Simulation summary

platinum digermanide (101) in Pnnm, #58; PBEsol; surface energy 1.03 J/m²
C14 MgZn2 (20-23); r2SCAN; surface energy 1.03 J/m²
TlAgSe in Pnma, #62; r²SCAN+rVV10; shear modulus 14 GPa; Young's modulus 39 GPa
NaMgP in P4/nmm, #129; r2SCAN; shear modulus 25 GPa; Young's modulus 62 GPa